PET-OMAD-S (machine-learned potential) gives HfZr5Ru4 (space group P4/mmm) an elastic constant C$_{44}$ of 57.23 GPa and a ν (Hill average) of 0.310. PET-OMat-S (machine-learned potential) predicts that tetragonal Ti$_{2}$Ga$_{5}$ (space group P4/mbm, No. 127) has an elastic constant C$_{44}$ of 62.63 GPa, a ν (Hill average) of 0.252, a polycrystalline longitudinal sound velocity of 4.940 km/s, a transverse acoustic velocity v$_{T}$ in polycrystalline form of 2.843 km/s and an elastic-constant Debye temperature T$_{D}$ of 366.6 K. MACE-MPA-0 (machine-learned potential) gives tetragonal ScPd$_{2}$Ni (space group P4/mmm, No. 123) an elastic constant C$_{44}$ of 79.11 GPa and a ν (Hill average) of 0.302. SevenNet-l3i5 (machine-learned potential) gives rhombohedral Au$_{2}$AgZn (space group R$\bar{3}$m, No. 166) an elastic constant C$_{44}$ of 24.82 GPa, a ν (Hill average) of 0.443, a polycrystalline longitudinal sound velocity of 3.175 km/s, a transverse acoustic velocity v$_{T}$ in polycrystalline form of 1.018 km/s and an elastic-constant Debye temperature T$_{D}$ of 132.9 K. PBEsol predicts that cubic NiCuAl$_{2}$ (space group Fm$\bar{3}$m, No. 225) has an elastic constant C$_{44}$ of 117.3 GPa, a ν (Hill average) of 0.312, a polycrystalline longitudinal sound velocity of 6.379 km/s, a transverse acoustic velocity v$_{T}$ in polycrystalline form of 3.335 km/s and an elastic-constant Debye temperature T$_{D}$ of 482.1 K. r2SCAN gives MgBePb2P4 (space group I-4) an elastic constant C$_{44}$ of 44.14 GPa, a ν (Hill average) of 0.270, a polycrystalline longitudinal sound velocity of 4.599 km/s, a transverse acoustic velocity v$_{T}$ in polycrystalline form of 2.582 km/s and an elastic-constant Debye temperature T$_{D}$ of 298.6 K. PET-OMat-S (machine-learned potential) gives V4GeSiN2 (space group P-6m2) an elastic constant C$_{44}$ of 128.0 GPa, a ν (Hill average) of 0.280, a polycrystalline longitudinal sound velocity of 7.291 km/s, a transverse acoustic velocity v$_{T}$ in polycrystalline form of 4.027 km/s and an elastic-constant Debye temperature T$_{D}$ of 591.5 K. r2SCAN predicts that rhombohedral Sr$_{2}$La$_{2}$CoTe$_{2}$O$_{12}$ (space group R$\bar{3}$, No. 148) has an elastic constant C$_{44}$ of 53.38 GPa, a ν (Hill average) of 0.289, a polycrystalline longitudinal sound velocity of 5.394 km/s, a transverse acoustic velocity v$_{T}$ in polycrystalline form of 2.937 km/s and an elastic-constant Debye temperature T$_{D}$ of 413.8 K. MACE-MPA-0+D3(BJ) (machine-learned potential) gives trigonal SbTeBr (space group P3m1, No. 156) an elastic constant C$_{44}$ of 10.05 GPa and a ν (Hill average) of 0.287. PET-OMat-S (machine-learned potential) gives tetragonal RuNi$_{3}$Al$_{4}$ (space group P4/mmm, No. 123) an elastic constant C$_{44}$ of 109.3 GPa, a ν (Hill average) of 0.286, a polycrystalline longitudinal sound velocity of 6.534 km/s, a transverse acoustic velocity v$_{T}$ in polycrystalline form of 3.577 km/s and an elastic-constant Debye temperature T$_{D}$ of 512.2 K. PBEsol+D3 predicts that AsSeCl (space group P3m1) has an elastic constant C$_{44}$ of 19.84 GPa and a ν (Hill average) of 0.260. Stillinger-Weber (force field) predicts that trigonal HgZn$_{2}$S$_{2}$Te (space group P3m1, No. 156) has an elastic constant C$_{44}$ of 21.82 GPa and a ν (Hill average) of 0.360.